Simulation summary

[r2SCAN+rVV10] AlCl₃/AlN(0001) with OH and H₂O on the top-layer Al atoms in a 3:1 ratio, non-dissociative adsorption, θ = 1.00 nm⁻² (remark: the slab has an unscreened polarization field; the surface is metastable, as it has a lower form; a bond of the surface opens): surface distortion energy = 2.15 eV, adsorbate strain energy (distortion/interaction analysis) = 2.86 eV, interaction energy between the distorted adsorbate and distorted surface = -7.95 eV, non-local van der Waals contribution to the adsorption energy = -0.40 eV, change in zero-point energy upon adsorption = 0.04 eV, maximum harmonic frequency of the adsorbate = 418 cm^-1
[r2SCAN+rVV10] Pt(MeCp)Me3 adsorbed on Si(111), with one H on each top Si atom, non-dissociative adsorption, θ = 0.87 nm⁻²: surface distortion energy = 0.00 eV, adsorbate strain energy (distortion/interaction analysis) = 0.01 eV, interaction energy between the distorted adsorbate and distorted surface = -0.43 eV, non-local van der Waals contribution to the adsorption energy = -0.37 eV
[r2SCAN+rVV10] adsorbed SF₄ on amorphous Al₂O₃ at an OH coverage of 7.2 groups per nm², non-dissociative adsorption, θ = 0.90 nm⁻² (remark: partly dissociated, with a bond stretched by over 18%; one small patch, and a learned potential made the glass; the surface is metastable, as it has a lower form; at best metastable, as a reacted form is lower in r2SCAN+rVV10): surface distortion energy = 0.94 eV, adsorbate strain energy (distortion/interaction analysis) = 1.02 eV, interaction energy between the distorted adsorbate and distorted surface = -2.90 eV, non-local van der Waals contribution to the adsorption energy = -0.27 eV, change in zero-point energy upon adsorption = 0.03 eV, maximum harmonic frequency of the adsorbate = 855 cm^-1
[r2SCAN+rVV10] atomic F adsorbed on hydroxylated β-Ga2O3(010), with 5.8 terminal OH and 5.8 bridging OH per nm², θ = 0.73 nm⁻² (remark: a bond of the surface opens): surface distortion energy = 3.13 eV, interaction energy between the distorted adsorbate and distorted surface = -5.43 eV, non-local van der Waals contribution to the adsorption energy = -0.10 eV, change in zero-point energy upon adsorption = 0.05 eV, maximum harmonic frequency of the adsorbate = 542 cm^-1
[r2SCAN+rVV10] HCl/(2×2)-O/Pt(111) with a quarter monolayer of fcc-site O, non-dissociative adsorption, θ = 0.94 nm⁻² (remark: at best metastable, as a reacted form is lower in r2SCAN+rVV10): surface distortion energy = 0.05 eV, adsorbate strain energy (distortion/interaction analysis) = 0.01 eV, interaction energy between the distorted adsorbate and distorted surface = -0.52 eV, non-local van der Waals contribution to the adsorption energy = -0.21 eV, change in zero-point energy upon adsorption = 0.05 eV, maximum harmonic frequency of the adsorbate = 2714 cm^-1
[r2SCAN+rVV10] MoF₆ adsorbed on the β-Si₃N₄(0001) surface bearing 6.0 F and 6.0 NH groups per nm², non-dissociative adsorption, θ = 0.67 nm⁻² (remark: the gap nearly closes, so it's sensitive to the cell and method): surface distortion energy = 0.01 eV, adsorbate strain energy (distortion/interaction analysis) = 0.02 eV, interaction energy between the distorted adsorbate and distorted surface = -0.43 eV, non-local van der Waals contribution to the adsorption energy = -0.25 eV
[r2SCAN+rVV10] CoCp(CO)2 adsorbed on bare CoSi2(111), ending in a Si-Co-Si trilayer, non-dissociative adsorption, θ = 0.91 nm⁻² (remark: partly dissociated, with a bond stretched by over 18%): surface distortion energy = 0.71 eV, adsorbate strain energy (distortion/interaction analysis) = 2.10 eV, interaction energy between the distorted adsorbate and distorted surface = -4.65 eV, non-local van der Waals contribution to the adsorption energy = -0.64 eV
[r2SCAN+rVV10] HCl on GaN(0001) with 0.75 F per top Ga atom, non-dissociative adsorption, θ = 0.95 nm⁻² (remark: the slab has an unscreened polarization field; at best metastable, as a reacted form is lower in r2SCAN+rVV10): surface distortion energy = 0.01 eV, adsorbate strain energy (distortion/interaction analysis) = 0.00 eV, interaction energy between the distorted adsorbate and distorted surface = -0.21 eV, non-local van der Waals contribution to the adsorption energy = -0.07 eV, change in zero-point energy upon adsorption = 0.04 eV, maximum harmonic frequency of the adsorbate = 2865 cm^-1
[r2SCAN+rVV10] trisilylamine adsorbed on a free monolayer of MoS2, non-dissociative adsorption, θ = 0.72 nm⁻²: surface distortion energy = 0.00 eV, adsorbate strain energy (distortion/interaction analysis) = 0.05 eV, interaction energy between the distorted adsorbate and distorted surface = -0.50 eV, non-local van der Waals contribution to the adsorption energy = -0.38 eV
[r2SCAN+rVV10] WF₆/(2×2)-O/Ir(111) with a quarter monolayer of fcc-site O, non-dissociative adsorption, θ = 0.98 nm⁻² (remark: partly dissociated, with a bond stretched by over 18%; a bond of the surface opens): surface distortion energy = 2.03 eV, adsorbate strain energy (distortion/interaction analysis) = 5.19 eV, interaction energy between the distorted adsorbate and distorted surface = -8.20 eV, non-local van der Waals contribution to the adsorption energy = -0.48 eV
[r2SCAN+rVV10] HfCp2Me2 adsorbed on TiN(111), with a full layer of NH in the places of the next N, non-dissociative adsorption, θ = 1.08 nm⁻² (remark: an idealized termination): surface distortion energy = 0.04 eV, adsorbate strain energy (distortion/interaction analysis) = 0.00 eV, interaction energy between the distorted adsorbate and distorted surface = -0.78 eV, non-local van der Waals contribution to the adsorption energy = -0.60 eV
[r2SCAN+rVV10] SiH₄ adsorbed on hydroxylated m-HfO₂(001), 7.6 bridging OH nm⁻², non-dissociative adsorption, θ = 0.95 nm⁻²: surface distortion energy = 0.01 eV, adsorbate strain energy (distortion/interaction analysis) = 0.01 eV, interaction energy between the distorted adsorbate and distorted surface = -0.36 eV, non-local van der Waals contribution to the adsorption energy = -0.18 eV, change in zero-point energy upon adsorption = 0.04 eV, maximum harmonic frequency of the adsorbate = 2263 cm^-1
[r2SCAN+rVV10] CH₄ over fluorinated c-Y₂O₃(111) (bixbyite, 3.1 F_br per nm²), non-dissociative adsorption, θ = 0.52 nm⁻²: surface distortion energy = 0.01 eV, adsorbate strain energy (distortion/interaction analysis) = 0.00 eV, interaction energy between the distorted adsorbate and distorted surface = -0.32 eV, non-local van der Waals contribution to the adsorption energy = -0.14 eV, change in zero-point energy upon adsorption = 0.03 eV, maximum harmonic frequency of the adsorbate = 3148 cm^-1
[r2SCAN+rVV10] ZrCl₄ on the bare ruthenium (0001) surface, non-dissociative adsorption, θ = 0.99 nm⁻²: surface distortion energy = 0.27 eV, adsorbate strain energy (distortion/interaction analysis) = 2.91 eV, interaction energy between the distorted adsorbate and distorted surface = -6.42 eV, non-local van der Waals contribution to the adsorption energy = -0.89 eV, change in zero-point energy upon adsorption = 0.01 eV, maximum harmonic frequency of the adsorbate = 285 cm^-1
[r2SCAN+rVV10] SiF4 adsorbed on fluorinated monoclinic ZrO2(-111), with 18.0 F per nm², coverage 0.75 per nm², intact (remark: the surface is metastable, as it has a lower form): surface distortion energy = 0.09 eV, adsorbate strain energy (distortion/interaction analysis) = 0.03 eV, interaction energy between the distorted adsorbate and distorted surface = -0.59 eV, non-local van der Waals contribution to the adsorption energy = -0.25 eV, change in zero-point energy upon adsorption = 0.02 eV, maximum harmonic frequency of the adsorbate = 1051 cm^-1
[r2SCAN+rVV10] acetone adsorbed on Co(0001), with a full layer of H in fcc hollows, non-dissociative adsorption, θ = 1.19 nm⁻² (remark: at best metastable, as a reacted form is lower in r2SCAN+rVV10): surface distortion energy = 0.00 eV, adsorbate strain energy (distortion/interaction analysis) = 0.00 eV, interaction energy between the distorted adsorbate and distorted surface = -0.38 eV, non-local van der Waals contribution to the adsorption energy = -0.27 eV
[r2SCAN+rVV10] SiMe3Cl adsorbed on Si0.5Ge0.5(100)-(2×1), with one H on each dimer atom, non-dissociative adsorption, θ = 0.82 nm⁻² (remark: one random arrangement of the alloy): surface distortion energy = 0.01 eV, adsorbate strain energy (distortion/interaction analysis) = 0.00 eV, interaction energy between the distorted adsorbate and distorted surface = -0.34 eV, non-local van der Waals contribution to the adsorption energy = -0.26 eV
[r2SCAN+rVV10] EtI adsorbed on bare α-MoO3(010), coverage 0.77 per nm², intact: surface distortion energy = 0.02 eV, adsorbate strain energy (distortion/interaction analysis) = 0.00 eV, interaction energy between the distorted adsorbate and distorted surface = -0.39 eV, non-local van der Waals contribution to the adsorption energy = -0.26 eV
[r2SCAN+rVV10] InCp adsorbed on amorphous InGaZnO4 with 6.9 OH per nm², non-dissociative adsorption, θ = 0.86 nm⁻² (remark: partly dissociated, with a bond stretched by over 18%; one small patch, and a learned potential made the glass; the surface is metastable, as it has a lower form): surface distortion energy = 1.52 eV, adsorbate strain energy (distortion/interaction analysis) = 1.44 eV, interaction energy between the distorted adsorbate and distorted surface = -3.99 eV, non-local van der Waals contribution to the adsorption energy = -0.54 eV
[r2SCAN+rVV10] adsorbed GeH₄ on hydroxylated hexagonal-phase La₂O₃(0001) with a hydroxyl density of 10.0 OH nm⁻², non-dissociative adsorption, θ = 0.83 nm⁻² (remark: one of several forms of this termination; the surface is metastable, as it has a lower form): surface distortion energy = 0.03 eV, adsorbate strain energy (distortion/interaction analysis) = 0.00 eV, interaction energy between the distorted adsorbate and distorted surface = -0.38 eV, non-local van der Waals contribution to the adsorption energy = -0.20 eV, change in zero-point energy upon adsorption = 0.04 eV, maximum harmonic frequency of the adsorbate = 2165 cm^-1
[r2SCAN+rVV10] BCl₃ on θ-TaN(0001) capped by one full layer of NH standing in for the next N layer, non-dissociative adsorption, θ = 1.12 nm⁻² (remark: an idealized termination; a bond of the surface opens): surface distortion energy = 1.89 eV, adsorbate strain energy (distortion/interaction analysis) = 3.36 eV, interaction energy between the distorted adsorbate and distorted surface = -6.19 eV, non-local van der Waals contribution to the adsorption energy = -0.48 eV, change in zero-point energy upon adsorption = 0.02 eV, maximum harmonic frequency of the adsorbate = 966 cm^-1
[r2SCAN+rVV10] ClF₃ adsorbate on hydroxylated hexagonal wurtzite ZnO(101̄0) with surface densities of 3.0 nm⁻² terminal OH, 3.0 nm⁻² bridging OH and 3.0 nm⁻² H₂O, non-dissociative adsorption, θ = 0.75 nm⁻² (remark: partly dissociated, with a bond stretched by over 18%; at best metastable, as a reacted form is lower in r2SCAN+rVV10; a bond of the surface opens): surface distortion energy = 1.29 eV, adsorbate strain energy (distortion/interaction analysis) = 1.04 eV, interaction energy between the distorted adsorbate and distorted surface = -3.56 eV, non-local van der Waals contribution to the adsorption energy = -0.24 eV, change in zero-point energy upon adsorption = 0.02 eV, maximum harmonic frequency of the adsorbate = 618 cm^-1
[r2SCAN+rVV10] trifluoroacetylacetone (enol) adsorbed on amorphous SiO2 with 4.1 OH per nm², non-dissociative adsorption, θ = 0.69 nm⁻² (remark: one small patch, and a learned potential made the glass; the surface is metastable, as it has a lower form): surface distortion energy = 0.14 eV, adsorbate strain energy (distortion/interaction analysis) = 0.04 eV, interaction energy between the distorted adsorbate and distorted surface = -1.22 eV, non-local van der Waals contribution to the adsorption energy = -0.49 eV
[r2SCAN+rVV10] HfCp2Me2 adsorbed on bare β-Mo2N(001), coverage 0.69 per nm², intact (remark: partly dissociated, with a bond stretched by over 18%; the surface is metastable, as it has a lower form): surface distortion energy = 0.96 eV, adsorbate strain energy (distortion/interaction analysis) = 6.80 eV, interaction energy between the distorted adsorbate and distorted surface = -10.29 eV, non-local van der Waals contribution to the adsorption energy = -1.29 eV